DFT results

Crystal; Symmetry; Theory; Remark; Magnetic moment [μB per atom]
wurtzite BeO; -; r2SCAN; -; 0.00
LiLuOF2; P21/m; r2SCAN; -; 0.00
NaHg; Cmcm, no. 63; r2SCAN; -; 0.00
Cs₂NbOF₅; I4mm, no. 107; r2SCAN+rVV10; -; 0.00
VO; Pm-3m, no. 221; r2SCAN; -; 0.04
Tm₂Ir₅B₄; Fmmm, no. 69; r2SCAN; 4f moments left out; 0.00
NaLaS₂; I4₁/amd, no. 141; r2SCAN; -; 0.00
RhAsTe; Pbca; r2SCAN+rVV10; -; 0.00